Calculated properties

Compound	Case	Theory	Remark	Reactant-complex free energy at 25 °C, referenced to the free reactants [kJ/mol]	ΔG_IM relative to the sum of the isolated reactants (adduct intermediate, T = 25 °C) [kJ/mol]	TS2 free energy at 25 °C referenced to infinitely separated reactants (Si-O bond making, Si-Si and O-O bond breaking, 3 H transfers) [kJ/mol]	Gibbs free energy of the product complex relative to the separated reactants at 25 °C [kJ/mol]
aqueous-phase H₂O₂ oxidation of the Si(SiH₃)₂(OH)-SiH₃ cluster model of Si at its Si-Si bond	stepwise oxidative pathway, 1 M etchant, 3 added explicit waters	r2SCAN-D4/SMD//B3LYP-D4	this method missed its lab check	16.7	67.1	62.7	-489.4